{"formula": "In-Ga-Zn oxide (amorphous, 3:2:1 metal atomic ratio)", "case": "In atom (bonded to 6 O at 2.07 to 2.48 Å), defect-free, quenched sample 5", "xc": "r²SCAN", "remark": "such values missed their lab check, which had only other elements; a learned potential made the glass", "quadrupole coupling C_Q of ¹¹⁵In [MHz]": 283, "field-gradient asymmetry η": 0.42}
{"formula": "reaction Ir(MeCp)(cod)(g) + 9/2 CH3OH(g) → Ir(s) + 7 C2H4(g) + 9/2 HCHO(g)", "case": "cod: 1,5-cyclooctadiene", "xc": "CCSD(T) with measured sublimation enthalpies", "reaction enthalpy at 298 K [eV]": 6.41}
{"formula": "baddeleyite-type hafnium(IV) oxide", "case": "Y–Li complex (Y(Hf)–Li(i)), charge +1, spin 1/2, about C1 symmetry, nucleus: O with 3 Hf at 2.03 to 2.18 Å, 2.75 Å from the atom with the most spin", "xc": "PBEsol on HSE06 geometries", "remark": "a lower, rearranged state exists", "isotropic ¹⁷O hyperfine coupling a [MHz]": -5.44, "axial ¹⁷O hyperfine coupling b (A∥ = a + 2b) [MHz]": -10.3, "net spin on the atom (in its Voronoi cell) [electrons]": 0.065}
{"formula": "Pbca Hf0.5Zr0.5O2 doped with 6.25% La on the cation sublattice, with 1.56% charge-compensating plus 3.12% uncompensated vacancies on the O sublattice", "case": "stress-free, one quasi-random Hf15Zr15La2O61 cell", "xc": "r²SCAN", "remark": "not checked against measurements", "energy relative to the polar Pca21 phase [meV per formula unit]": -5.5}
{"formula": "rutile GeO2", "sg": "P42/mnm", "case": "Si on Ge's site next to a vacancy of O, charge 0, C2v symmetry, local vibrational mode: the 2nd highest of 2, in a phonon gap", "xc": "r²SCAN", "remark": "may lie within the host's longitudinal optical band", "share of the mode's kinetic energy (on an O 1.76 Å from the defect's Si, the 3rd highest in share of 3 such)": 0.03, "angle of the motion from the c axis (for the defect's Si) [degrees]": 87}
{"formula": "La at the coincidence interface of Cu(111) with N-terminated TiN(111)", "case": "one solute atom per 0.66 nm², matched at 4:3 surface cells, rotated by 30°, TiN strained by -2.4% and -2.4%", "xc": "GGA-PBEsol", "remark": "the same calculation in r2SCAN missed its lab check; an idealized interface, with no sites tried inside the TiN; may depend strongly on the coverage; the two sides sheared, so it depends on the coverage", "Rice-Wang change in the work of separation per solute atom (negative if embrittling) (solute on the Cu fracture surface) [eV]": -1.06}
{"formula": "wolfram", "sg": "#223", "case": "Fe diffusion by exchange with a vacancy, on W's site, paired with a vacancy of W", "xc": "RPBE on r²SCAN geometries", "magnetic moment of Fe (in the lowest state) [μB]": 1.78}
{"formula": "a-InGaO (In:Ga = 1:5)", "case": "O atom (neighbours Ga at 1.82 Å (which has 4 O), Ga at 1.85 Å (3 O), In at 2.35 Å (5 O); 3.48 Å from the defect) at an O vacancy with one H 3.1 Å away (charge 0; as a hydroxyl; the missing O was bonded to 1 In and 2 Ga; the metals nearest to the vacant site are Ga at 1.5 Å, Ga at 1.5 Å, Ga at 3.0 Å, In at 3.0 Å and In at 3.4 Å)", "xc": "HSE06 on r²SCAN geometries", "remark": "not checked against measurements; a learned potential made the glass; this form is never the stable one in HSE06", "isotropic ¹⁷O hyperfine coupling [MHz]": -54.1, "principal ¹⁷O hyperfine value (smallest in size) [MHz]": -42.0, "principal ¹⁷O hyperfine value (middle in size) [MHz]": -42.9, "principal ¹⁷O hyperfine value (largest in size) [MHz]": -77.5}
{"formula": "clean NiSi(010) surface (indexed in Pnma with b as the shortest axis)", "case": "N atom (bonded to 2 C and Si) of intact adsorbed SiH2(NEt2)2, coverage 0.44 per nm²", "xc": "r²SCAN+rVV10", "remark": "the thin slab distorts; the surface is metastable, as it has a lower form", "bond length N-C [Å]": 1.47, "bond length N-Si [Å]": 1.70, "height above the adsorbate-free surface's top heavy atom [Å]": 3.5}
{"formula": "pristine (111) facet of Rh", "case": "ordered monolayer of the amine C4H11N (R-NH2 → RNH2*, R = butyl), 5.36 molecules per nm², 1 per cell", "xc": "rev-vdW-DF2", "remark": "this kind of calculation missed its lab check", "monolayer thickness (from the uncoated surface's top atom to the molecules', not counting H) [Å]": 7.1}
{"formula": "a-InGaO (In:Ga = 3:1)", "case": "O atom (bonded to 3 In; 3.36 Å from the defect) at an O vacancy with one H 2.3 Å away (charge -1; as H on metal; the missing O was bonded to 4 In; the metals nearest to the vacant site are Ga at 1.6 Å, In at 2.2 Å, In at 2.3 Å, In at 2.6 Å and In at 3.7 Å)", "xc": "r²SCAN", "remark": "such values missed their lab check; a learned potential made the glass; it may ionize in a larger cell; metals trap two of the electrons, and in HSE06 such forms are almost never as stable as charge +1", "quadrupole coupling C_Q of ¹⁷O [MHz]": 3.91, "field-gradient asymmetry η": 0.57}
{"formula": "(0001)-oriented wurtzite-phase ZnO, surface-hydroxylated to 5.6 bridging OH groups/nm²", "case": "surface Zn atom (bonded to 4 O; 1.3 Å below the adsorbate-free surface's top heavy atom; one of 4 alike) beside intact adsorbed C2H4, coverage 0.92 per nm²", "xc": "r²SCAN ΔSCF on r²SCAN+rVV10 geometries", "remark": "the slab has an unscreened polarization field; the slab's own field lowers the top's lines by roughly 0.2 eV against the substrate's; a bond of the surface opens", "core-level Zn 2p3/2 binding-energy shift (relative to the substrate's own line) [eV]": 0.41, "initial-state part of the Zn 2p3/2 shift (relative to the substrate's own line) [eV]": 0.22}
{"formula": "Ni2Al3", "sg": "#164", "case": "one P atom captured by the Ni monovacancy, P next to 8 Al and 3 Ni", "xc": "r²SCAN+rVV10 on rescaled r²SCAN geometries", "remark": "not checked against measurements", "binding energy of interstitial P to the vacancy (positive if they attract, without zero-point energy) [eV]": 0.95, "binding energy of interstitial P to the vacancy (positive if they attract, with zero-point energy from r2SCAN) [eV]": 0.96}
{"formula": "carborundum", "sg": "#186", "case": "N substituting for Si at the C-core basal-plane 30° Shockley partial, 4H polytype, Burgers vector 1/3⟨1-100⟩, line along ⟨11-20⟩, glide plane (0001), core structure: glide set, with its core atoms paired along the line, one defect per 12.3 Å of line", "xc": "HSE06 on r²SCAN geometries", "remark": "the same calculation in r2SCAN missed its lab check in Si", "binding energy to the dislocation (positive if they attract, Fermi level 0.46 eV above the valence band) [eV]": 0.93, "binding energy to the dislocation (positive if they attract, Fermi level 2.39 eV above the valence band) [eV]": 1.92}
{"formula": "the gas-phase dissociative electron attachment e⁻ + TeMe(OSiMe3) → TeMe⁻ + OSiMe3", "xc": "PBE0-D3(BJ)//ωB97X-D3(BJ)", "remark": "not checked against measurements", "thermochemical threshold energy at 0 K [eV]": 1.05}
{"formula": "amorphous hydrogenated carbon (a-C:H) containing 36 at.% hydrogen (C96H54 model)", "case": "reaction C=C + HBr → C(Br)-CH of one molecule with one C=C bond, at one 1.34 Å bond picked for a low transition state, with the attacked C bonded to 3 C, and the double bond's other C to 1 H and 2 C at angles of 119° and 126° to the bond", "xc": "r²SCAN on r²SCAN+rVV10 geometries", "remark": "the same calculation in r2SCAN+rVV10 missed its lab check on reaction energies; the glass is a bond-switching model", "reaction energy (from the free gas and the empty glass, negative if favourable) [eV]": -0.26}
{"formula": "NH2 adsorbed on bare tetragonal SrTiO3(001), TiO2-ended", "case": "coverage 0.83 per nm², intact", "xc": "RPBE-D3//r²SCAN+rVV10", "remark": "not checked against measurements; the real surface's reconstruction is left out", "adsorption energy (negative if bound) [eV]": -1.08}
{"formula": "product-side complex on the gas-phase ligand-exchange pathway from MoH3Cl2 + AlH3 to MoH4Cl + AlH2Cl", "case": "doublet", "xc": "ωB97M-V//ωB97X-D3(BJ)", "remark": "not checked against measurements", "enthalpy at 298 K relative to the separated reactants [kJ/mol]": -187.4}
{"formula": "GaMe3 adsorbed on a free monolayer of MoSe2", "case": "coverage 0.66 per nm², intact", "xc": "r²SCAN+rVV10", "deformation energy of the surface [eV]": 0.00, "deformation energy of the adsorbate [eV]": 0.04, "interaction energy of the deformed adsorbate and surface [eV]": -0.54, "nonlocal dispersion term of the adsorption energy [eV]": -0.34}
{"formula": "a single Bi adatom at a close-packed step of Nb(110)", "xc": "transition-state theory on RPBE with PBEsol's prefactor", "remark": "the same calculation in r2SCAN+rVV10 missed its lab check on barriers; the slab's magnetism may be an artefact", "rate per path of hopping along the step's foot (25 °C) [s⁻¹]": 88000, "rate per path of hopping along the step's foot (100 °C) [s⁻¹]": 2.5e+06, "rate per path of hopping along the step's foot (250 °C) [s⁻¹]": 1.1e+08, "rate per path of hopping along the step's foot (400 °C) [s⁻¹]": 9.4e+08}
{"formula": "gaseous TeMe(OSiMe3)⁺", "case": "doublet, cation of: methyl(trimethylsiloxo)tellurium", "xc": "ωB97X-D3(BJ)", "Te-C distance (center to ligand) [Å]": 2.083, "Te-O distance [Å]": 1.858, "C-Te-O angle [degrees]": 94}
{"formula": "O-vacancy defect in an a-In-Ga-O film composition of In:Ga = 2:1 (atomic)", "case": "180-atom sample no. 4", "xc": "HISS + transition-state theory with r²SCAN prefactors", "remark": "a learned potential made the glass; not checked against measurements; the highest saddle's energy is only estimated", "activation energy of the defect's diffusivity (charge +2, 100 to 400 °C) [eV]": 1.43, "log10 of the diffusivity's Arrhenius prefactor in cm²/s (charge +2, 100 to 400 °C)": -2.4}
{"formula": "In-Ga-Zn oxide (amorphous, 2:3:1 metal atomic ratio)", "case": "O atom (bonded to 3 In; to 4 In without the defect; 1.86 Å from the defect) at an O vacancy (charge +2; the missing O was bonded to 4 In; nearest metals In at 2.0 Å, In at 2.3 Å, In at 2.3 Å, In at 2.4 Å and Ga at 3.8 Å)", "xc": "LAK on r²SCAN geometries", "remark": "such values missed their lab check; a learned potential made the glass; includes a lasting rearrangement of the glass", "quadrupole coupling C_Q of ¹⁷O [MHz]": 5.92}
{"formula": "hexagonal gallium mononitride", "case": "B–Fe complex (BGa–FeGa), charge -1, spin 2, about C1 symmetry, nucleus: Ga with 4 N at 1.91 to 1.97 Å, 3.23 Å from the atom with the most spin, mean of 2 alike", "xc": "r²SCAN on HSE06 geometries", "remark": "the isotropic part lacks core polarization; in a test radical the isotropic part was over 25% off the all-electron value", "isotropic ⁶⁹Ga hyperfine coupling a [MHz]": 10.0, "axial ⁶⁹Ga hyperfine coupling b (A∥ = a + 2b) [MHz]": 0.73}